Q: What does LDA on r2SCAN+rVV10 geometries give for a free-standing (101) slab of tetragonal (P42/nmc) Hf0.5Zr0.5O2 with 6 cation layers (indexed on a 3.6 × 3.6 × 5.2 Å cell, Hf and Zr in alternate planes, with 2 H2O taken up on each face, doped with 2 Gd for Hf and 1 O vacancy per 45 Å² cell, dopants in the middle layers) (remark: not checked against measurements; sensitive to the arrangement of H; its sign can depend on which middle layer the dopants took)?
A: The doping-induced shift in the vacuum-level offset (high-E_vac side minus low-E_vac side, as assigned before doping) is 0.25 eV.